Calculated properties

crystal & system & functional & remark & result \\
\hline
HfI4 adsorbed on amorphous SiO2 with 2.1 OSiMe3 and 2.1 OH per nm² & coverage 0.69 per nm², intact & rev-vdW-DF2//r2SCAN+rVV10 & not checked against measurements; distant slab atoms move, so it may depend on the cell's size; one small patch, and a learned potential made the glass; the surface is metastable, as it has a lower form & E_slab+ads − E_slab − E_ads,free -1.00 eV \\
Ta(NMe2)5 adsorbed on hydroxylated monoclinic HfO2(-111), with 2.3 terminal OH, 2.3 bridging OH and 2.3 H2O per nm² & coverage 0.76 per nm², intact & r2SCAN+rVV10 & not checked against measurements & E_slab+ads − E_slab − E_ads,free -0.96 eV \\
C2H4 adsorbed on Ru(0001) precovered with 1 ML H in fcc hollows & 0.99 intact molecules per nm² & vdW-DF2 & not checked against measurements & E_slab+ads − E_slab − E_ads,free -0.19 eV \\
atomic N adsorbed on Si(111), with one H on each top Si atom & coverage 0.87 per nm² & rev-vdW-DF2//r2SCAN+rVV10 & not checked against measurements; at best metastable, as a reacted form is lower in r2SCAN+rVV10; a bond of the surface opens & E_slab+ads − E_slab − E_ads,free -4.25 eV; adsorption energy E_ads, with ½ E(N2) as the adsorbate reference 0.91 eV \\
W(CO)6 adsorbed on amorphous Al2O3 with 7.2 OH per nm² & coverage 0.90 per nm², intact & r2SCAN+rVV10 & not checked against measurements; one small patch, and a learned potential made the glass; the surface is metastable, as it has a lower form; a bond of the surface opens & E_slab+ads − E_slab − E_ads,free -0.82 eV \\
N* on clean Mo(110) & areal density of adsorbates: 0.89 nm⁻² & RPA@PBEsol//r2SCAN+rVV10 & not checked against measurements & E_slab+ads − E_slab − E_ads,free -6.34 eV \\
Al(N(CH3)2)2(Me-amd)* on Al–Ir-terminated IrAl(110) & Me-amd: N,N'-dimethylacetamidinate & RPBE//rev-vdW-DF2 & the same calculation in rev-vdW-DF2 missed its lab check & chemisorption or physisorption energy (negative if bound) -0.43 eV; formation energy relative to Al(s), CH4(g), NH3(g) and H2(g) 8.29 eV \\
BuSH adsorbed on hydroxylated anatase TiO2(001), with 4.7 terminal OH per nm² & 0.78 intact molecules per nm² & r2SCAN+rVV10 & not checked against measurements; the real surface's reconstruction is left out & E_slab+ads − E_slab − E_ads,free -0.79 eV \\
TiCl4–graphene adsorption complex (freestanding sheet) & 0.77 intact molecules per nm² & RPBE-D3//r2SCAN+rVV10 & not checked against measurements & E_slab+ads − E_slab − E_ads,free -0.41 eV \\
benzotriazole adsorbed on β-Si3N4(0001) with 6.0 F and 6.0 NH per nm² & 0.67 intact molecules per nm² & r2SCAN+rVV10 & not checked against measurements & E_slab+ads − E_slab − E_ads,free -0.71 eV \\